| Formula | Symmetry | Method | Result |
|---|---|---|---|
| RbPbPS4 | Pnma | r²SCAN+rVV10 | mean Bader charge (Rb) 0.85 e; mean Bader charge (Pb) 1.16 e; mean Bader charge (P) 1.61 e; mean Bader charge (S) -0.90 e |
| V5WMo6 | Immm | r²SCAN | unscreened plasma energy of free electrons 7.35 eV; least unscreened plasma energy over polarisations 7.12 eV; lowest plasmon 11.14 eV; plasmonic quality −ε1/ε2 at 633 nm 0.05; sunlight absorbed by an opaque piece 34 %; daylight through a 10 nm film 15 % |
| Tl2CoF6 (thallium cobalt fluoride) | C2/m | r²SCAN+U | plasma frequency 1.27 eV; rms Fermi velocity 1.88 ×10⁵ m/s; resistivity times mean free path 57.7 ×10⁻¹⁶ Ω m²; lowest plasma frequency 0.67 eV; highest plasma frequency 1.71 eV; resistivity times mean free path along best axis 33.8 ×10⁻¹⁶ Ω m² |
| YSc2In3Se6 | C2/m | r²SCAN+rVV10 | field gradient Vzz (Y) 1.06 ×10²¹ V/m²; field gradient's asymmetry (Y) 0.91; field gradient Vzz (Sc) 0.27 ×10²¹ V/m²; field gradient's asymmetry (Sc) 0.69; quadrupole coupling size (Sc) 1.44 MHz; highest NQR line (Sc) 0.294 MHz |
| Ni3Pt7Cu2 | Fmmm | r²SCAN | volume 13.7 Å³ per atom |
| C6H12CaO12Zn | C2/c | r²SCAN+rVV10 | elastic constant (C44) 18.8 GPa; elastic constant (C55) 10.7 GPa; elastic constant (C66) 13.4 GPa; elastic constant (C15) -3.0 GPa; elastic constant (C25) 2.8 GPa; elastic constant (C35) -2.9 GPa |
| SrAl7 intermetallic | Fm-3m | r²SCAN | states at the Fermi level 0.29 per eV per atom |
| K2MoF5 | C2/c | HSE | sizes of the largest moments within atomic spheres (Mo) 1.73 μB |
| VFe4AlSi2 | R-3m | r²SCAN shifted to the HSE06 gap | computed onset above band gap 0.30 eV; onset of direct absorption at 10 per μm 1.84 eV; direct absorption at 589 nm 29 per μm; efficiency of an ideal solar cell 0.5 μm thick by direct absorption 22.5 % |
| Rb2CuAuS2 (rubidium copper gold sulfide) | C2/m | r²SCAN+rVV10 | nearest neighbours (Cu–S) 2.15 Å; nearest neighbours (Au–S) 2.34 Å; nearest neighbours (Rb–S) 3.29 Å |
| Mg2PtSn2 | C2/m | r²SCAN | wavelength (dip in reflectance) 540 nm; reflectance (dip in reflectance) 52 % |
| ZrRhSi3 (zirconium rhodium silicide) | Cmmm | r²SCAN | resistivity times mean free path along worst axis 44.4 ×10⁻¹⁶ Ω m² |